{"formula": "MnCr₃O₆ (110) surface", "sg": "P2₁", "xc": "DFT-r2SCAN", "specific surface energy [J m⁻²]": 1.37}